Calculated properties

According to r²SCAN, IrCu₄Zn₃ (No. 71) has a reflectance (450 nm) of 57 %, a reflectance (550 nm) of 61 %, a reflectance (633 nm) of 61 % and a reflectance (650 nm) of 61 %. At the r²SCAN level, La5NiAg4 (P4/mmm) shows a reflectance (450 nm) of 44 %, a reflectance (550 nm) of 53 %, a reflectance (633 nm) of 52 % and a reflectance (650 nm) of 53 %.